DFT results

r²SCAN gives an O atom (bonded to 1 In and 2 Ga; 2.98 Å from the defect) at an O vacancy holding one H (charge +1; as H on metal; the missing O was bonded to 2 In and 1 Ga; nearest metals Ga at 1.9 Å, In at 2.4 Å, In at 2.9 Å, Zn at 3.3 Å and Zn at 4.0 Å) in low-density non-crystalline InGaZnO4 (mass density 4.75 g/cm³) (remark: such values missed their lab check; a learned potential made the glass) a ¹⁷O QCC (C_Q) of 4.81 MHz and an EFG asymmetry parameter η of 0.19.